According to transition-state theory on r²SCAN+rVV10, the reaction MoO2Br2 → MoO2Br2* (between the inhibitors) at a full inhibitor layer of butanethiol (bound by BuSH → C4H9S* + ½ H2; 6.1 per nm²), less one molecule per cell, on W (110), bare (1.48 nm² supercell, gas pressure 10 Pa) (remark: not checked against measurements; from a constrained structure, not a true saddle; the adsorbed precursor is ionized, so this holds only at about one per cell; the inhibitors move aside, over an unknown barrier; the reference layer relaxed to a lower form; the top may be a constrained point on the way into the layer; with estimated vibrations) has a log10(ν / s⁻¹) of the reaction out of the adsorbed state at 400 °C of 12.2 and a log10 of the rate constant from the adsorbed state in s⁻¹ at 400 °C of 7.5.

According to transition-state theory on rev-vdW-DF2//r²SCAN+rVV10, dimethylbis(methylcyclopentadienyl)hafnium adsorbed on a full inhibitor layer of acetylacetone (enol) (bound by Hacac + OH* → C5H7O2* + H2O; 3.3 per nm²) on amorphous HfO2 with 6.7 OH per nm² (1.19 nm² cell) (remark: not checked against measurements; one patch of a glass that a learned potential made; with estimated vibrations) has a common logarithm of k_des in s⁻¹ for the molecularly adsorbed species leaving intact at 150 °C of 12.1.

According to transition-state theory on r²SCAN+rVV10, the reaction [C5H7O2]* + Mo(CO)6 → [C5H7O2]Mo(CO)5* + CO at a full inhibitor layer of acetylacetone (enol) (bound by Hacac → C5H7O2* + ½ H2; 3.4 per nm²) on clean TiN(100) surface (1.78 nm² supercell, gas pressure 10 Pa) (remark: not checked against measurements; from a constrained structure, not a true saddle; its electronic state is in doubt; with estimated vibrations) has a log10(ν / s⁻¹) of the reaction out of the adsorbed state at 250 °C of 10.6 and a log10 of the rate constant from the adsorbed state in s⁻¹ at 250 °C of -27.3.

According to rev-vdW-DF2//r²SCAN+rVV10, the reaction C4H10O3P* + H2 → BuPO3H2 + H* at a full inhibitor layer of butylphosphonic acid (bound by BuPO3H2 + OH* → PC4H10O3* + H2O; 1.4 per nm²) on amorphous WO3 surface bearing 4.1 OH groups per square nanometer, a model of the native oxide on W metal (supercell area of 1.46 nm²) (remark: r2SCAN+rVV10 missed its lab check on layers' densities and losses; one patch of a glass that a learned potential made; other bonds change too) has an overall reaction energy, separated reactants to separated products of 2.35 eV and an energy of desorption of the volatile product of 1.04 eV.

At the optB88-vdW//r²SCAN+rVV10 level, the reaction O-[C3H9Si]* + Ru(EtCp)2 → O-Ru(EtCp)* + [C3H9Si]EtCp (Ru(EtCp)2 = bis(ethylcyclopentadienyl)ruthenium) at a full inhibitor layer of (dimethylamino)trimethylsilane (bound by SiMe3(NMe2) + H* → SiC3H9* + C2H7N; 2.8 per nm²) on ZnO(0001) (wurtzite, hydroxylated, bridging OH 5.6/nm²) (supercell area of 1.44 nm²) (remark: not checked against measurements; from a constrained structure, not a true saddle; the polar slab has an unscreened field) shows an E_TS − E(separated reactants) of 5.23 eV and an activation barrier from the adsorbed state of 5.89 eV.

According to r²SCAN+rVV10, the reaction O-[C3H9Si]* + MoO2(acac)2 → O-MoO(acac)2(O[C3H9Si])* (MoO2(acac)2 = bis(acetylacetonato)dioxomolybdenum) at a full inhibitor layer of (dimethylamino)trimethylsilane (bound by SiMe3(NMe2) + H* → SiC3H9* + C2H7N; 2.7 per nm²), less one molecule per cell, on amorphous Al2O3 with 7.2 OH per 100 Å² of surface (supercell area of 1.11 nm²) (remark: not checked against measurements; an unconfirmed saddle; one patch of a glass that a learned potential made; the slab has a lower form) has an E_TS − E(separated reactants) of 0.97 eV.

At the transition-state theory on r²SCAN+rVV10 level, the reaction Hf(MeCp)2Me(OMe) → Hf(MeCp)2(OMe)* + Me* (opening one of the surface's Si-O bonds; Hf(MeCp)2Me(OMe) = methoxo(methyl)bis(methylcyclopentadienyl)hafnium) on a-SiO2 in the dried state (surface concentration of free OH: 1.4/nm²) with Si sites that are strained and exposed (1.45 nm² supercell, gas pressure 10 Pa) (remark: this method missed its lab check on sticking probabilities; a higher saddle may lie on the way; one patch of a glass that a learned potential made; the slab has a lower form) shows an Arrhenius parameter E_a for the rate constant from the adsorbed state at 250 °C of 0.82 eV, a log10(ν / s⁻¹) of the reaction out of the adsorbed state at 250 °C of 12.9, a log10 of the rate constant from the adsorbed state in s⁻¹ at 250 °C of 5.0, a log10 of the rate constant of the reverse reaction in s⁻¹ at 250 °C of -9.1 and a log10 of the fraction of impinging molecules that react at 250 °C of 0.0.

According to transition-state theory on optB88-vdW//r²SCAN+rVV10, the reaction Si(NCO)4 → Si(NCO)3* + NCO* at a full inhibitor layer of butanethiol (bound by BuSH → C4H9S* + ½ H2; 6.1 per nm²), less one molecule per cell, on Cu (111), bare (1.48 nm² supercell, gas pressure 10 Pa) (remark: not checked against measurements; a higher saddle may lie on the way; from a constrained structure, not a true saddle; with estimated vibrations) has a log10 of the rate constant from the adsorbed state in s⁻¹ at 250 °C of -17.1.

At the transition-state theory on rev-vdW-DF2//r²SCAN+rVV10 level, the reaction MoCl5 → MoCl4* + Cl* at a full inhibitor layer of (dimethylamino)trimethylsilane (bound by SiMe3(NMe2) → SiC5H14N* + H*; 2.7 per nm²), less one molecule per cell, on CoSi2(111) (bare, Si-Co-Si termination) (1.10 nm² supercell, gas pressure 10 Pa) (remark: not checked against measurements; from a constrained structure, not a true saddle; the adsorbed precursor is ionized, so this holds only at about one per cell; the product can fall back, so it assumes a further step that takes 1 s; with estimated vibrations) shows a common logarithm of the net per-site reaction rate in s⁻¹ at 250 °C, competition from other reactions ignored of 4.1, a common logarithm of the net per-site reaction rate in s⁻¹ at 400 °C, competition from other reactions ignored of 1.6 and a common logarithm of the net per-site reaction rate in s⁻¹ at 550 °C, competition from other reactions ignored of -1.3.

According to transition-state theory on HSE06-D3(BJ)//r²SCAN+rVV10 (no better than guessing on published processes), the initial uptake of MoO2Cl2 with no inhibitor on Si(100)-(2×1), with one NH2 and one H on each dimer, and every NH2 on the same side of the row versus amorphous HfO2 with 6.7 OH per nm² (precursor at 10 Pa) (remark: r2SCAN+rVV10 missed its lab check on sticking probabilities; first steps on ideal surfaces, not a film's selectivity; one patch of a glass that a learned potential made; this approach missed its lab check on selectivity) has a log10 of the uptake rate on nitrided Si over that on HfO2 at 250 °C of -0.1, a log10 of the uptake rate on nitrided Si over that on HfO2 at 400 °C of -0.4 and a log10 of the uptake rate on nitrided Si over that on HfO2 at 550 °C of -1.1.

According to ωB97M-V//r²SCAN+rVV10, the reaction Mo(NtBu)2(NMe2)* + H2 → MoH(NtBu)(NHtBu)(NMe2)* on amorphous Ta2O5 surface with 4.7 OH groups per nm² after bis(tert-butylimido)bis(dimethylamido)molybdenum reacts with O-H* to form O-Mo(NtBu)2(NMe2)* and release dimethylamine (supercell area of 1.27 nm²) (remark: not checked against measurements; one patch of a glass that a learned potential made; the reference surface relaxed to a lower form; the slab has a lower form) has an activation barrier from the adsorbed state of 1.63 eV, an E_TS − E(separated reactants) of 1.55 eV and a reaction energy from the separated reactants to the adsorbed products of -0.23 eV.

According to transition-state theory on r²SCAN+rVV10, the reaction O-H* + MoO2Cl2 → O-MoOCl2(OH)* on GaN(0001) with every outermost Ga atom capped, 75% by OH and 25% by H2O (1.05 nm² supercell, gas pressure 10 Pa) (remark: this method missed its lab check on sticking probabilities; includes a rearrangement of the surface; other bonds change too; the polar slab has an unscreened field; the product can fall back, so it assumes a further step that takes 1 s; the slab has a lower form; with estimated vibrations) has a common logarithm of the net per-site reaction rate in s⁻¹ at 150 °C, competition from other reactions ignored of -7.1, a common logarithm of the net per-site reaction rate in s⁻¹ at 250 °C, competition from other reactions ignored of -6.3, a common logarithm of the net per-site reaction rate in s⁻¹ at 350 °C, competition from other reactions ignored of -7.7 and a common logarithm of the net per-site reaction rate in s⁻¹ at 450 °C, competition from other reactions ignored of -8.8.

According to rev-vdW-DF2//r²SCAN+rVV10, the reaction MoH2(PhEt)* + H2 → MoH3(PhEt·H)* on Si(100)-(2×1), with one H on each dimer atom, carrying the product of Mo(PhEt)2 → Mo(PhEt)* + PhEt (with further changes of bonds) (supercell area of 1.18 nm²) (remark: not checked against measurements; the precursor's own reaction is doubtful) has a reaction energy from the separated reactants to the adsorbed products of 0.42 eV.

According to r²SCAN+rVV10, the reaction [C2H3O2]* + Ru(acac)3 → acac* + [C2H3O2]Ru(acac)2* (Ru(acac)3 = tris(acetylacetonato)ruthenium) at a full inhibitor layer of acetic acid (bound by AcOH → C2H3O2* + ½ H2; 7.6 per nm²), less one molecule per cell, on Ru (0001), bare (supercell area of 1.57 nm²) (remark: not checked against measurements; from a constrained structure, not a true saddle; its electronic state is in doubt) has an E_TS − E(separated reactants) of 4.69 eV and an activation barrier from the adsorbed state of 5.81 eV.

At the r²SCAN+rVV10 level, trichloro(cyclopentadienyl)hafnium adsorbed on disordered RuO2 layer on Ru(0001), with 3.8 OH per nm² (a model of ruthenium's native oxide) (1.57 nm² cell) (remark: not checked against measurements; a structure isn't fully relaxed; includes a change of the surface's moments; one patch of a glass that a learned potential made) shows a non-dissociative adsorption energy (negative if bound) of -2.33 eV.

According to HSE06-D3(BJ)//r²SCAN+rVV10, the reaction MoO2Cl2 → MoO2Cl* + Cl* at a full inhibitor layer of acetylacetone (enol) (bound by Hacac + OH* → C5H7O2* + H2O; 2.8 per nm²), less one molecule per cell, on wz-CoO(0001) with 5.7 bridging OH nm⁻², as a model of the native oxide on cobalt (supercell area of 1.40 nm²) (remark: not checked against measurements) has a reaction energy from the separated reactants to the adsorbed products of -3.01 eV.

At the transition-state theory on r²SCAN+rVV10 level, the reaction MoO2Cl2 → MoOCl2* + O* at a full inhibitor layer of hexanethiol (bound by HexSH → C6H13S* + ½ H2; 5.9 per nm²), less one molecule per cell, on Mo (110), bare (1.54 nm² supercell, gas pressure 10 Pa) (remark: not checked against measurements; from a constrained structure, not a true saddle; the inhibitors move aside, over an unknown barrier; the reference layer relaxed to a lower form; the top may be a constrained point on the way into the layer; with estimated vibrations) shows a log10 of the rate constant of the reverse reaction in s⁻¹ at 400 °C of -13.6 and a log10 of the fraction of impinging molecules that react at 400 °C of -2.8.

According to optB88-vdW//r²SCAN+rVV10, RuO4 adsorbed on hydrogen-passivated Si0.5Ge0.5(100)-(2×1) surface with a single H on every dimer atom (supercell area of 1.22 nm²) (remark: not checked against measurements; a lower, reacted state exists; one random arrangement of the alloy) has a non-dissociative adsorption energy (negative if bound) of -0.51 eV.

According to optB88-vdW//r²SCAN+rVV10, (2,4-dimethylpentadienyl)(ethylcyclopentadienyl)ruthenium adsorbed on distorted bare cubic TaN(100) surface (supercell area of 1.54 nm²) (remark: not checked against measurements; crowded by its periodic images; its electronic state is in doubt; the adsorbed molecule has a nearly broken bond; the ideal slab's distortion is peculiar to this cell) has a non-dissociative adsorption energy (negative if bound) of -3.16 eV.

According to HSE06-D3(BJ)//r²SCAN+rVV10, the reaction O-H* + HfCl4 → O-HfCl3* + HCl at a full inhibitor layer of (dimethylamino)trimethylsilane (bound by SiMe3(NMe2) + H* → SiC3H9* + C2H7N; 2.3 per nm²), less one molecule per cell, on hydroxylated rutile SnO2(110) with terminal and bridging OH at 4.7 and 4.7 per nm² respectively (supercell area of 1.29 nm²) (remark: not checked against measurements; sensitive to the slab's thickness) has a reaction energy from the separated reactants to the adsorbed products of -1.40 eV and an overall reaction energy, separated reactants to separated products of -1.17 eV.

According to optB88-vdW//r²SCAN+rVV10, H2O adsorbed on a full inhibitor layer of ethanol (bound by EtOH → C2H5O* + ½ H2; 4.2 per nm²) on Pt (111), bare (supercell area of 1.67 nm²) (remark: r2SCAN+rVV10 missed its lab check on layers' densities and losses) has a non-dissociative adsorption energy (negative if bound) of -0.67 eV.

According to HSE06-D3(BJ)//r²SCAN+rVV10, the reaction N-[C6H12BO2]* + Ru(EtCp)2 → N-Ru(EtCp)* + [C6H12BO2]EtCp (Ru(EtCp)2 = bis(ethylcyclopentadienyl)ruthenium) at a full inhibitor layer of pinacolborane (bound by HBpin + H* → BC6H12O2* + H2; 1.7 per nm²), less one molecule per cell, on amorphous Si3N4 with 4.3×10¹⁴ cm⁻² NH2 and 4.3×10¹⁴ cm⁻² NH (supercell area of 1.16 nm²) (remark: not checked against measurements; from a constrained structure, not a true saddle; its edge-sharing tetrahedra may be unusually reactive; one patch of a glass that a learned potential made; the slab has a lower form) has an E_TS − E(separated reactants) of 5.27 eV and an activation barrier from the adsorbed state of 6.52 eV.